When C8H6I4 in P-1, #2 (at 6 GPa) is calculated with r2SCAN+D3(BJ), the lowest optical phonon at the zone centre (negative if imaginary) is 40.51 cm⁻¹.

We ran PET-MAD-S 1.6 (machine-learned potential) on Ti2TaSi3 in Cmmm and found that its lowest optical phonon at the zone centre (negative if imaginary) is -54.71 cm⁻¹.

When SnGeO4 in Cmmm, #65 is calculated with rigid-ion Morse (force field), the lowest optical phonon at the zone centre (negative if imaginary) is 166.5 cm⁻¹.

We ran PET-OMAD-S (machine-learned potential) on LiNbPt2 in P4/mmm, #123 and found that its lowest optical phonon at the zone centre (negative if imaginary) is 94.99 cm⁻¹.

We ran PET-OMat-S (machine-learned potential) on Sr2Fe4GeP3 in Amm2 and found that its lowest optical phonon at the zone centre (negative if imaginary) is 111.2 cm⁻¹.

When Nb2Pt3 in Immm, #71 is calculated with PET-MAD-S 1.6 (machine-learned potential), the lowest optical phonon at the zone centre (negative if imaginary) is 78.72 cm⁻¹.

When LiBa2CuSb2 in P-6m2, #187 is calculated with PET-OMat-S (machine-learned potential), the lowest optical phonon at the zone centre (negative if imaginary) is 63.17 cm⁻¹.

We ran MACE-MPA-0 (machine-learned potential) on CsAuHgO2 in Cmme, #67 and found that its lowest optical phonon at the zone centre (negative if imaginary) is -27.81 cm⁻¹.